Calculated properties

compound & space group & case & theory & remark & distance between Gd and its nearest neighbor O in the +1 charge state [Å] & distance of the Gd atom from the lattice site, charge +1 [Å] \\
\hline
YAG (Y3Al5O12) & Ia-3d & Gd on Al's site, on the 16a site with 6 O neighbours at a mean 1.92 Å & r2SCAN meta-GGA & this charge state isn't settled & 2.20 & 0.08 \\